Computed values

Within DFT-r2SCAN, a (4 0 1)-oriented Ag2RuSc8 surface in No. 12 is found to have a γ_surf of 1.28 J m⁻².

Within r²SCAN+rVV10, the (001) surface of BaIrSi in P4/nmm is found to have a γ_surf of 0.30 J m⁻².

a (10-14)-oriented Co3Ge2Mn surface in No. 164 was studied in DFT-r2SCAN, where its γ_surf equals 1.56 J m⁻².

The (100) surface of CuZn2AlSe4 in I-4 was studied in DFT-r2SCAN, where its γ_surf equals 0.75 J m⁻².

Within r²SCAN+rVV10, a (1 3 0)-oriented BaPdS2 surface in No. 63 is found to have a γ_surf of 0.70 J m⁻².

a (0 4 1)-oriented F4SrZn surface in No. 36 was studied in r²SCAN+rVV10, where its γ_surf equals 0.72 J m⁻².

Within r²SCAN+rVV10, a (0 0 1)-oriented AsIn2P surface in No. 115 is found to have a γ_surf of 0.97 J m⁻².

a (0 0 1)-oriented CuGa3P2Se2 surface in No. 115 was studied in DFT-r2SCAN (remark: may be polar), where its γ_surf equals 1.16 J m⁻².

Within DFT-r2SCAN, a (10-10)-oriented N2OZr6 surface in No. 162 is found to have a γ_surf of 1.85 J m⁻².

a (3 2 1)-oriented FeV3 surface in No. 223 (no spin) was studied in DFT-PBEsol, where its γ_surf equals 3.31 J m⁻².

Within DFT-r2SCAN, the (10-12) surface of YNbN2 in P63/mmc is found to have a γ_surf of 1.93 J m⁻².

a (1 0 3)-oriented Br3INb surface in No. 71 was studied in r²SCAN+rVV10, where its γ_surf equals 0.21 J m⁻².

a (1 0 0)-oriented BCuHg2Se4 surface in No. 82 was studied in DFT-r2SCAN, where its γ_surf equals 0.28 J m⁻².

Within r²SCAN+rVV10, a (1 1 0)-oriented Ge2S2Te surface in No. 9 (remark: may be polar) is found to have a γ_surf of 0.27 J m⁻².

a (0001)-oriented N3Ti4Zn surface in No. 194 was studied in DFT-r2SCAN, where its γ_surf equals 1.91 J m⁻².

Within DFT-r2SCAN, a (1 3 1)-oriented LuO6TaTi surface in No. 14 is found to have a γ_surf of 1.23 J m⁻².

Within r²SCAN+rVV10, a (0 1 0)-oriented Ga2MgN4Si surface in No. 31 is found to have a γ_surf of 2.09 J m⁻².

a (1 0 0)-oriented GeSSe surface in No. 14 was studied in r²SCAN+rVV10, where its γ_surf equals 0.13 J m⁻².

a (1 0 0)-oriented CuPr2Rh2 surface in No. 15 was studied in DFT-r2SCAN, where its γ_surf equals 1.20 J m⁻².

Within DFT-r2SCAN, a (2 1 1)-oriented CsCl-type BaS surface is found to have a γ_surf of 0.46 J m⁻².

a (4 0 -1)-oriented AsSbTe3 surface in No. 12 was studied in r²SCAN+rVV10, where its γ_surf equals 0.30 J m⁻².

Within r²SCAN+rVV10, a (1 1 0)-oriented CaGe4O12Y2 surface in No. 125 (remark: may be polar) is found to have a γ_surf of 1.71 J m⁻².

Within DFT-r2SCAN, a (2 1 3)-oriented FeMnZr surface in No. 38 is found to have a γ_surf of 2.11 J m⁻².

a (0 0 1)-oriented Ba4O12TiZr3 surface in No. 123 was studied in DFT-r2SCAN, where its γ_surf equals 1.06 J m⁻².

Within DFT-r2SCAN, a (3 1 -1)-oriented Al7La2 surface in No. 12 is found to have a γ_surf of 1.00 J m⁻².

a (0 1 1)-oriented Br3CaIn surface in No. 63 was studied in DFT-r2SCAN, where its γ_surf equals 0.16 J m⁻².

Within DFT-PBEsol, a (10-10)-oriented AcBiLi surface in No. 187 is found to have a γ_surf of 0.71 J m⁻².

The (114) surface of CaWO4 in I41/a was studied in r²SCAN+rVV10, where its γ_surf equals 0.87 J m⁻².

a (1 1 2)-oriented AsIn2Pd8 surface in No. 123 was studied in DFT-r2SCAN, where its γ_surf equals 1.35 J m⁻².

a (1 1 1)-oriented Ge2Hf2Ta surface in No. 127 was studied in DFT-r2SCAN, where its γ_surf equals 2.13 J m⁻².

a (3 3 1)-oriented Ag3KS2 surface in No. 227 was studied in r²SCAN+rVV10 (remark: perhaps lowered by a distortion), where its γ_surf equals 0.53 J m⁻².

Within DFT-r2SCAN, a (1 0 -1)-oriented Ca3LiNi surface in No. 11 (no spin) is found to have a γ_surf of 0.47 J m⁻².